r2SCAN on HSE06 geometries predicts that Mg on Hf's site next to interstitial Li in monoclinic HfO2 (space group P21/c) (charge 0, spin 1/2, about C1 symmetry, nucleus: Mg with 6 O at 2.01 to 2.27 Å and 1 Li at 2.35 Å, part of the defect, 2.26 Å from the atom with the most spin) (remark: this charge is never the stable one; the isotropic part lacks core polarization) has an isotropic part of the ²⁵Mg hyperfine tensor of 1.60 MHz and an anisotropic ²⁵Mg hyperfine coupling constant b (A∥ = a + 2b) of -0.16 MHz. rev-vdW-DF2//r2SCAN+rVV10 predicts that the ligand transfer F* + SiCl(CH3)3 → Cl* + SiF(CH3)3, which hands Cl to a top Si atom (originally bonded to 3 N and 1 F) on Si3N4(0001) (beta phase) with surface concentrations of 6.0 × 10¹⁴ F/cm² and 6.0 × 10¹⁴ NH/cm² (in-plane supercell area: 1.50 nm2) (remark: r2SCAN+rVV10 missed its lab check on barriers) has a ΔE‡ relative to the adsorbed state of 2.37 eV, a ΔETS (relative to the separated reactants) of 1.98 eV, a transition-state energy relative to the adsorbed products of 2.24 eV and a highest overall barrier between any state and a later state, with the desorption step counted of 2.37 eV. r2SCAN-D4/SMD//B3LYP-D4 with no outer waters predicts that the ligand-exchange reaction [Ag(C2H3N3)(H2O)2]⁺ + C2H3N3 → [Ag(C2H3N3)2]⁺ + 2 H2O in aqueous solution (ligand, in any protonation state: 1,2,4-triazole) (remark: the same calculation in ωB97M-V/SMD missed its lab check; the method's mean absolute error on like measurements is 10.1 log units) has a log10 of the association constant at 25 °C of 4.4. HSE06 on r2SCAN geometries predicts that an O atom (bonded to 3 Ga; 3.29 Å from the defect) at interstitial H (charge +1; as a hydroxyl; nearest metals Zn at 2.4 Å, Zn at 2.4 Å, Zn at 2.4 Å, Ga at 2.6 Å and Zn at 2.8 Å) in amorphous Ga-Zn-O with Ga:Zn = 1:2 (remark: such values missed their lab check; a learned potential made the glass; includes a lasting rearrangement of the glass) has an oxygen-17 quadrupolar coupling C_Q of 6.30 MHz. r2SCAN meta-GGA predicts that an In atom (bonded to 5 O; 3.63 Å from the defect) at interstitial H (charge +1; as a hydroxyl; nearest metals Ga at 2.3 Å, In at 2.8 Å, Ga at 3.0 Å, Zn at 3.1 Å and Ga at 3.2 Å) in amorphous oxide with a metal composition of In:Ga:Zn = 1:4:1 (remark: not checked against measurements; a learned potential made the glass; includes a lasting rearrangement of the glass; without the cell's charged background, about 0.2 eV higher per unit of positive charge; with the core hole its sign may differ) has an initial-state indium 1s core-electron binding energy minus its mean value in the film without defects of -0.37 eV and a defect-induced initial-state shift in the In 1s binding energy of the same atom of -0.16 eV. r2SCAN+rVV10 predicts that the band of the In-O stretch of OH bonded to In and Zn (mixed with the Al-O stretch of O bonded to Al, Ga and In; Ga-O stretch of O bonded to Al, Ga and In; 2 modes per cell) at the reacting site after the step O-H* + O-AlMe2* → (O)2AlMe* + CH4 (earlier: AlMe3 monomer binds at O-H and loses Me as CH4) on a-InGaZnO4 with 6.9 surface OH sites per nm² (slab model with a cell area of 1.2 nm²) (remark: such values missed their lab check in r2SCAN+rVV10; one small patch, and a learned potential made the glass; noisy force constants; the product may have lower forms) has an intensity-weighted mean harmonic frequency of 472 cm^-1 and a harmonic frequency with H replaced by D of 470 cm^-1. rev-vdW-DF2 predicts that the reaction H2* → 2 H* on CH3-precovered (8.9 nm⁻²), Al/Rh-terminated RhAl(110) (periodic surface cell of 1.01 square nanometres) (remark: not checked against measurements) has an energy of reaction with all species adsorbed separately of -0.17 eV. harmonic transition-state theory on r2SCAN+rVV10//rev-vdW-DF2 gives the reaction Co(acac)3* → Co(acac)2* + acac* on Co/Si-terminated CoSi(100) precovered with 5.1 Cl per nm² (1.56 nm² cell, acac: acetylacetonate) (remark: the same calculation in rev-vdW-DF2 missed its lab check on clean surfaces' barriers; the energy of spin polarization is rev-vdW-DF2's; only an estimate, as no saddle converged; the slab's lower magnetic state isn't used; may be too fast, as any rise to the separated fragments isn't counted) a 200 °C forward rate constant, log10(k/s⁻¹) of -5.5, a 300 °C forward rate constant, log10(k/s⁻¹) of -2.8, a 400 °C forward rate constant, log10(k/s⁻¹) of -0.9 and a log10 of the reactive sticking probability at 300 °C, assuming no blocking by the layer of -15.8. HSE06+D3(BJ) gives a Mo vacancy near the interface of h-BN on monolayer MoS2 (3.1 Å into the monolayer MoS2 from interface 2, at a site bonded to 6 S) (remark: one site in one model; one charge is only metastable; includes a wider rearrangement of the stack; the carrier is trapped on other atoms nearby; not converged with the cell's size; a broken-symmetry spin state; this method missed its lab check) a ΔQ = (Σ mi ΔR_i²)^½ between charge states +2 and +1 of 3.1 amu^½ Å. r2SCAN with a full core hole gives an O atom (of a hydroxyl; neighbours In at 2.06 Å (which has 6 O), In at 2.42 Å (5 O); H at 0.983 Å; 0.98 Å from the defect) at interstitial H (charge +1; as a hydroxyl; nearest metals Ga at 2.4 Å, In at 2.6 Å, Zn at 2.9 Å, In at 3.1 Å and In at 3.2 Å) in amorphous oxide with a metal composition of In:Ga:Zn = 5:1:6 (broadening = 1 eV, energy calibrated to expt. ZnO peak) (remark: such values missed their lab check; a learned potential made the glass) a leading-edge position of the O K-edge XAS at σ_abs = 0.25 Mb of 532.50 eV, a spectral centroid Ec of the oxygen K-edge absorption in the range 528 to 548 eV of 539.12 eV, an O K-edge NEXAFS peak position (1st of 3) of 533.6 eV, an O K-edge photoabsorption peak location (no. 2 of 3) of 538.1 eV and an O K-edge XANES peak position (peak 3 of 3) of 544.1 eV. HSE06 on r2SCAN geometries gives S-site Cl in the core of the 30° S-core Shockley partial in ZnS (space group F-43m) (Burgers vector 1/6⟨112⟩, line along ⟨110⟩, glide plane (111), core structure: glide set, unreconstructed, one defect per 15.2 Å of line) (remark: the same calculation in r2SCAN missed its lab check in Si; includes the potential of a charged line, which depends on the cell) a segregation energy to the dislocation for charge state +1, sign chosen so that positive means attraction of 1.44 eV. DFT (PBEsol) predicts that the band of the bend of OH bonded to Si (mixed with the Si-O stretch of OH bonded to Si; the lower in wavenumber of 2 such; one mode per cell) at the reacting site after the step O-HfCl3* + H2O2 → O-HfCl2(OOH)* + HCl (earlier: HfCl4 binds at O-H and loses Cl as HCl) on hydroxylated α-cristobalite SiO2(101) (single silanols, 4.9 OH/nm²) (slab model with a cell area of 1.6 nm²) (remark: such values missed their lab check in r2SCAN+rVV10; the product may have lower forms) has a harmonic frequency of 869 cm^-1. DFT (PBEsol) gives non-polar orthorhombic (Pbcn) HfO2 with S on 3.12% of the anion sites (Hf32O62S2 cell at its equilibrium lattice parameters) (remark: not checked against measurements) a min(apc, bpc, cpc) of 4.951 Å, an intermediate edge length of the pseudocubic cell of 5.220 Å and a max(apc, bpc, cpc) of 5.720 Å. r2SCAN+rVV10 predicts that the reaction NH* → N* + H* (decomposition of an adsorbed fragment; the group's H moves to a surface Ge atom that is two bonds from its site) bridging the two atoms of one dimer (Si and Si) on otherwise clean 2×1 surface of fully strained Si0.5Ge0.5(001) on Si, in-plane strain −2.0% (2.36 nm² simulation cell) (remark: one random arrangement of the alloy) has a ZPE correction to the barrier of -0.16 eV. DFT (PBEsol) predicts that the band of the rock of CH3 bonded to N (mixed with the rock of CH3 bonded to C; the lower in wavenumber of 2 such; 4 modes per cell) at the reacting site after the step Ge-H* + Hf(NEtMe)4 → Ge-Hf(NEtMe)3* + HNEtMe on Ge(100)-(2×1) with the dangling bond of each dimer atom saturated by H (slab model with a cell area of 1.3 nm²) (remark: not checked against measurements; the product may have lower forms) has an infrared band strength per cell for out-of-plane polarisation of 1.0 km/mol. HISS gives a C–Fe defect pair (C_Si–Fe_i) in c-Si (spin state with total moment 3 μB for defect charge +1 and 2 μB for defect charge 0, metastable form of the defect at charge 0) (remark: the pair isn't bound at some charges; such values missed their lab check) a luminescence band width at 0 K for capture of a hole by the defect with charge 0 of 0.10 eV.